Simulation summary

amorphous oxide of Ga and Zn in the atomic ratio 1:1, O atom (bonded to 1 Ga and 3 Zn; 3.28 Å from the defect) at an O vacancy (charge 0; the missing O was bonded to 1 Ga and 2 Zn; nearest metals Ga at 1.4 Å, Zn at 1.6 Å, Zn at 2.2 Å, Ga at 3.1 Å and Ga at 3.5 Å); r2SCAN (remark: not checked against measurements; a learned potential made the glass; with the core hole its sign may differ); O 1s binding energy shift without final-state effects, relative to the O average in the defect-free film -0.04 eV; initial-state O 1s core-level shift (CLS) from the same atom's binding energy in the pristine structure -0.06 eV
amorphous 5:1:6 indium-gallium-zinc oxide, O atom (bonded to 1 In and 3 Zn; 3.43 Å from the defect) at interstitial H (charge +1; as a hydroxyl; nearest metals Zn at 2.4 Å, Zn at 2.5 Å, In at 2.5 Å, Zn at 2.5 Å and Ga at 2.6 Å); r2SCAN (remark: not checked against measurements; a learned potential made the glass; without the cell's charged background, about 0.2 eV higher per unit of positive charge; with the core hole its sign may differ); O 1s binding energy shift without final-state effects, relative to the O average in the defect-free film 0.49 eV; initial-state O 1s core-level shift (CLS) from the same atom's binding energy in the pristine structure 0.23 eV
amorphous 1:3:6 indium-gallium-zinc oxide, O atom (bonded to 2 Ga and 1 Zn; 3.93 Å from the defect) at interstitial H (charge +1; as a hydroxyl; nearest metals Zn at 2.4 Å, Zn at 2.5 Å, Zn at 2.5 Å, Zn at 2.6 Å and Ga at 2.8 Å); r2SCAN (remark: not checked against measurements; a learned potential made the glass; without the cell's charged background, about 0.2 eV higher per unit of positive charge; with the core hole its sign may differ); O 1s binding energy shift without final-state effects, relative to the O average in the defect-free film 0.06 eV; initial-state O 1s core-level shift (CLS) from the same atom's binding energy in the pristine structure 0.02 eV
amorphous In-Ga-Zn oxide (In:Ga:Zn = 1:1:2), O atom (bonded to 1 In, 1 Ga and 1 Zn; to 1 In, 1 Ga and 2 Zn without the defect; 3.14 Å from the defect) at interstitial H (charge +1; as a hydroxyl; nearest metals Zn at 2.2 Å, Zn at 2.5 Å, Zn at 2.5 Å, In at 2.7 Å and Zn at 3.1 Å); r2SCAN (remark: not checked against measurements; a learned potential made the glass; without the cell's charged background, about 0.2 eV higher per unit of positive charge; with the core hole its sign may differ); O 1s binding energy shift without final-state effects, relative to the O average in the defect-free film -0.64 eV; initial-state O 1s core-level shift (CLS) from the same atom's binding energy in the pristine structure -0.07 eV
InGaZnO$_{4}$ in a low-density amorphous state at 5.24 g/cm³, O atom (bonded to 1 In, 1 Ga and 1 Zn; 2.86 Å from the defect) at an O vacancy holding one H (charge -1; as H on metal; the missing O was bonded to 2 In and 1 Zn; nearest metals In at 1.6 Å, In at 1.8 Å, Zn at 2.2 Å, Zn at 2.6 Å and In at 3.4 Å); r2SCAN (remark: not checked against measurements; a learned potential made the glass; metals trap two of the electrons, and in HSE06 such forms are almost never as stable as charge +1; without the cell's charged background, about 0.2 eV higher per unit of positive charge; with the core hole its sign may differ); O 1s binding energy shift without final-state effects, relative to the O average in the defect-free film -0.31 eV; initial-state O 1s core-level shift (CLS) from the same atom's binding energy in the pristine structure -0.03 eV
am-In$_{2}$O$_{3}$, O atom (bonded to 3 In; to 4 In without the defect; 1.56 Å from the defect) at interstitial H (charge -1; as a hydroxyl; nearest metals In at 2.4 Å, In at 2.5 Å, In at 2.6 Å, In at 2.8 Å and In at 3.1 Å); r2SCAN (remark: not checked against measurements; a learned potential made the glass; the structure isn't a minimum in HSE06; metals trap two of the electrons, and in HSE06 such forms are almost never as stable as charge +1; includes a lasting rearrangement of the glass; without the cell's charged background, about 0.2 eV higher per unit of positive charge; with the core hole its sign may differ); O 1s binding energy shift without final-state effects, relative to the O average in the defect-free film 0.03 eV; initial-state O 1s core-level shift (CLS) from the same atom's binding energy in the pristine structure 0.07 eV
amorphous 2:1:1 indium-gallium-zinc oxide, O atom (bonded to 3 In; 3.89 Å from the defect) at interstitial H (charge +1; as a hydroxyl; nearest metals Ga at 2.4 Å, In at 2.7 Å, In at 2.8 Å, Ga at 2.9 Å and Zn at 3.0 Å); r2SCAN (remark: not checked against measurements; a learned potential made the glass; without the cell's charged background, about 0.2 eV higher per unit of positive charge; with the core hole its sign may differ); O 1s binding energy shift without final-state effects, relative to the O average in the defect-free film 0.04 eV; initial-state O 1s core-level shift (CLS) from the same atom's binding energy in the pristine structure 0.23 eV
amorphous oxide of In and Zn in the atomic ratio 1:1, O atom (bonded to 2 In and 2 Zn; 3.20 Å from the defect) at an O vacancy holding one H (charge +1; as H on metal; the missing O was bonded to 4 In; nearest metals In at 2.1 Å, In at 2.1 Å, In at 2.4 Å, In at 2.5 Å and In at 3.6 Å); r2SCAN (remark: not checked against measurements; a learned potential made the glass; without the cell's charged background, about 0.2 eV higher per unit of positive charge; with the core hole its sign may differ); O 1s binding energy shift without final-state effects, relative to the O average in the defect-free film 0.29 eV; initial-state O 1s core-level shift (CLS) from the same atom's binding energy in the pristine structure 0.05 eV
amorphous 3:1:2 indium-gallium-zinc oxide, O atom (bonded to 1 Ga and 3 Zn; 3.95 Å from the defect) at interstitial H (charge -1; as a hydroxyl; nearest metals Zn at 2.3 Å, Zn at 2.5 Å, In at 2.6 Å, In at 2.6 Å and In at 2.9 Å); r2SCAN (remark: not checked against measurements; a learned potential made the glass; it may ionize in a larger cell; metals trap two of the electrons, and in HSE06 such forms are almost never as stable as charge +1; without the cell's charged background, about 0.2 eV higher per unit of positive charge; with the core hole its sign may differ); O 1s binding energy shift without final-state effects, relative to the O average in the defect-free film 0.64 eV; initial-state O 1s core-level shift (CLS) from the same atom's binding energy in the pristine structure 0.10 eV
amorphous 1:1:4 indium-gallium-zinc oxide, O atom (bonded to 2 Ga and 1 Zn; 3.30 Å from the defect) at an O vacancy holding one H (charge +1; as H on metal; the missing O was bonded to 1 In, 1 Ga and 2 Zn; nearest metals Ga at 1.9 Å, Zn at 2.0 Å, In at 2.5 Å, Zn at 2.6 Å and Zn at 3.3 Å); r2SCAN (remark: not checked against measurements; a learned potential made the glass; without the cell's charged background, about 0.2 eV higher per unit of positive charge; with the core hole its sign may differ); O 1s binding energy shift without final-state effects, relative to the O average in the defect-free film 0.21 eV; initial-state O 1s core-level shift (CLS) from the same atom's binding energy in the pristine structure 0.12 eV
amorphous oxide of Ga and Zn in the atomic ratio 1:5, O atom (bonded to 1 Ga and 3 Zn; 2.84 Å from the defect) at an O vacancy (charge +2; the missing O was bonded to 1 Ga and 3 Zn; nearest metals Zn at 2.1 Å, Zn at 2.2 Å, Zn at 2.3 Å, Ga at 2.4 Å and Zn at 3.5 Å); r2SCAN (remark: not checked against measurements; a learned potential made the glass; includes a lasting rearrangement of the glass; without the cell's charged background, about 0.2 eV higher per unit of positive charge; with the core hole its sign may differ); O 1s binding energy shift without final-state effects, relative to the O average in the defect-free film 0.06 eV; initial-state O 1s core-level shift (CLS) from the same atom's binding energy in the pristine structure 0.30 eV
amorphous 2:1:2 indium-gallium-zinc oxide, O atom (bonded to 2 In and 1 Zn; 3.55 Å from the defect) at an O vacancy holding one H (charge -1; as H on metal; the missing O was bonded to 3 In and 1 Ga; nearest metals Ga at 1.6 Å, In at 2.2 Å, In at 2.4 Å, In at 2.5 Å and Ga at 3.4 Å); r2SCAN (remark: not checked against measurements; a learned potential made the glass; the structure isn't a minimum in HSE06; it may ionize in a larger cell; metals trap two of the electrons, and in HSE06 such forms are almost never as stable as charge +1; without the cell's charged background, about 0.2 eV higher per unit of positive charge; with the core hole its sign may differ); O 1s binding energy shift without final-state effects, relative to the O average in the defect-free film -0.39 eV; initial-state O 1s core-level shift (CLS) from the same atom's binding energy in the pristine structure 0.00 eV
ZnO(11$\bar{2}$0) capped with amorphous Al$_{2}$O$_{3}$, model's only O atom bonded to two Zn and one Al in the ZnO in a stack; PBEsol on HSE06 geometries (remark: atoms' shifts narrowly missed their lab check; one small model of the interface); initial-state O 1s binding-energy shift (relative to the mean line inside the ZnO) -0.44 eV
amorphous 1:2:1 indium-gallium-zinc oxide, O atom (bonded to 3 Ga; 3.51 Å from the defect) at interstitial H (charge -1; as a hydroxyl; nearest metals Zn at 2.3 Å, Ga at 2.4 Å, Zn at 2.9 Å, In at 2.9 Å and Ga at 3.0 Å); r2SCAN (remark: not checked against measurements; a learned potential made the glass; metals trap two of the electrons, and in HSE06 such forms are almost never as stable as charge +1; includes a lasting rearrangement of the glass; without the cell's charged background, about 0.2 eV higher per unit of positive charge; with the core hole its sign may differ); O 1s binding energy shift without final-state effects, relative to the O average in the defect-free film 0.42 eV; initial-state O 1s core-level shift (CLS) from the same atom's binding energy in the pristine structure 0.28 eV
amorphous 4:1:1 indium-gallium-zinc oxide, O atom (bonded to 3 In and 1 Zn; 3.00 Å from the defect) at interstitial H (charge -1; as a hydroxyl; nearest metals Ga at 2.3 Å, In at 2.4 Å, In at 2.6 Å, Zn at 2.7 Å and In at 2.7 Å); r2SCAN (remark: not checked against measurements; a learned potential made the glass; metals trap two of the electrons, and in HSE06 such forms are almost never as stable as charge +1; without the cell's charged background, about 0.2 eV higher per unit of positive charge; with the core hole its sign may differ); O 1s binding energy shift without final-state effects, relative to the O average in the defect-free film 0.03 eV; initial-state O 1s core-level shift (CLS) from the same atom's binding energy in the pristine structure 0.08 eV
amorphous Ga-Zn oxide (Ga:Zn = 5:1), O atom (bonded to 4 Ga; 3.57 Å from the defect) at an O vacancy (charge +2; the missing O was bonded to 2 Ga and 2 Zn; nearest metals Ga at 2.2 Å, Ga at 2.4 Å, Zn at 2.5 Å, Zn at 2.7 Å and Ga at 3.0 Å); r2SCAN (remark: not checked against measurements; a learned potential made the glass; includes a lasting rearrangement of the glass; without the cell's charged background, about 0.2 eV higher per unit of positive charge; with the core hole its sign may differ); O 1s binding energy shift without final-state effects, relative to the O average in the defect-free film 0.55 eV; initial-state O 1s core-level shift (CLS) from the same atom's binding energy in the pristine structure 0.23 eV
amorphous 2:1:3 indium-gallium-zinc oxide, O atom (bonded to 1 Ga and 3 Zn; 3.96 Å from the defect) at an O vacancy (charge +2; the missing O was bonded to 1 In and 2 Zn; nearest metals Zn at 2.2 Å, Zn at 2.3 Å, In at 2.4 Å, Zn at 3.1 Å and In at 3.1 Å); r2SCAN (remark: not checked against measurements; a learned potential made the glass; without the cell's charged background, about 0.2 eV higher per unit of positive charge; with the core hole its sign may differ); O 1s binding energy shift without final-state effects, relative to the O average in the defect-free film -0.02 eV; initial-state O 1s core-level shift (CLS) from the same atom's binding energy in the pristine structure -0.07 eV
amorphous In-Ga oxide (In:Ga = 1:2), O atom (bonded to 3 Ga; 3.52 Å from the defect) at interstitial H (charge +1; as a hydroxyl; nearest metals Ga at 2.4 Å, Ga at 2.4 Å, Ga at 2.7 Å, Ga at 2.8 Å and Ga at 3.0 Å); r2SCAN (remark: not checked against measurements; a learned potential made the glass; includes a lasting rearrangement of the glass; without the cell's charged background, about 0.2 eV higher per unit of positive charge; with the core hole its sign may differ); O 1s binding energy shift without final-state effects, relative to the O average in the defect-free film 0.51 eV; initial-state O 1s core-level shift (CLS) from the same atom's binding energy in the pristine structure 0.13 eV
amorphous In-Ga oxide (In:Ga = 1:1), O atom (bonded to 2 In and 2 Ga; 3.21 Å from the defect) at an O vacancy (charge 0; the missing O was bonded to 3 In and 1 Ga; nearest metals Ga at 1.8 Å, In at 1.8 Å, In at 2.2 Å, In at 2.5 Å and Ga at 3.3 Å); r2SCAN (remark: not checked against measurements; a learned potential made the glass; with the core hole its sign may differ); O 1s binding energy shift without final-state effects, relative to the O average in the defect-free film 0.67 eV; initial-state O 1s core-level shift (CLS) from the same atom's binding energy in the pristine structure 0.04 eV
amorphous 2:2:1 indium-gallium-zinc oxide, O atom (neighbours Zn at 1.97 Å (which has 4 O), In at 2.10 Å (5 O), In at 2.15 Å (5 O), In at 2.55 Å (6 O); 3.25 Å from the defect) at interstitial H (charge -1; as H on metal; nearest metals Ga at 1.6 Å, In at 2.7 Å, Zn at 2.8 Å, In at 3.1 Å and Ga at 3.5 Å); r2SCAN (remark: not checked against measurements; a learned potential made the glass; usually not the lowest form at this charge; includes a lasting rearrangement of the glass; without the cell's charged background, about 0.2 eV higher per unit of positive charge; with the core hole its sign may differ); O 1s binding energy shift without final-state effects, relative to the O average in the defect-free film 0.83 eV; initial-state O 1s core-level shift (CLS) from the same atom's binding energy in the pristine structure 0.87 eV
amorphous 2:3:1 indium-gallium-zinc oxide, O atom (bonded to 2 In and 2 Ga; 3.76 Å from the defect) at an O vacancy holding one H (charge +1; as H on metal; the missing O was bonded to 2 In and 1 Ga; nearest metals Ga at 1.7 Å, In at 2.1 Å, In at 3.3 Å, In at 3.5 Å and Ga at 3.6 Å); r2SCAN (remark: not checked against measurements; a learned potential made the glass; without the cell's charged background, about 0.2 eV higher per unit of positive charge; with the core hole its sign may differ); O 1s binding energy shift without final-state effects, relative to the O average in the defect-free film 0.22 eV; initial-state O 1s core-level shift (CLS) from the same atom's binding energy in the pristine structure 0.00 eV
am-Ga$_{2}$O$_{3}$, O atom (bonded to 3 Ga; 3.50 Å from the defect) at interstitial H (charge -1; as a hydroxyl; nearest metals Ga at 2.4 Å, Ga at 2.6 Å, Ga at 2.7 Å, Ga at 2.8 Å and Ga at 2.9 Å); r2SCAN (remark: not checked against measurements; a learned potential made the glass; metals trap two of the electrons, and in HSE06 such forms are almost never as stable as charge +1; includes a lasting rearrangement of the glass; without the cell's charged background, about 0.2 eV higher per unit of positive charge; with the core hole its sign may differ); O 1s binding energy shift without final-state effects, relative to the O average in the defect-free film 0.07 eV; initial-state O 1s core-level shift (CLS) from the same atom's binding energy in the pristine structure -0.15 eV
amorphous In-Zn oxide (In:Zn = 1:3), O atom (bonded to 2 In and 2 Zn; 3.09 Å from the defect) at interstitial H (charge -1; as H on metal; nearest metals Zn at 1.7 Å, Zn at 1.8 Å, In at 2.7 Å, Zn at 2.7 Å and Zn at 2.9 Å); r2SCAN (remark: not checked against measurements; a learned potential made the glass; usually not the lowest form at this charge; without the cell's charged background, about 0.2 eV higher per unit of positive charge; with the core hole its sign may differ); O 1s binding energy shift without final-state effects, relative to the O average in the defect-free film 0.41 eV; initial-state O 1s core-level shift (CLS) from the same atom's binding energy in the pristine structure 0.19 eV
amorphous oxide of Ga and Zn in the atomic ratio 1:2, O atom (of a hydroxyl; neighbours Ga at 1.92 Å (which has 4 O), Zn at 2.08 Å (4 O), Zn at 2.22 Å (5 O); H at 0.970 Å; 0.97 Å from the defect) at interstitial H (charge +1; as a hydroxyl; nearest metals Ga at 2.4 Å, Zn at 2.5 Å, Zn at 2.6 Å, Ga at 2.8 Å and Zn at 3.1 Å); r2SCAN (remark: not checked against measurements; a learned potential made the glass; without the cell's charged background, about 0.2 eV higher per unit of positive charge; with the core hole its sign may differ); O 1s binding energy shift without final-state effects, relative to the O average in the defect-free film 1.59 eV; initial-state O 1s core-level shift (CLS) from the same atom's binding energy in the pristine structure 2.12 eV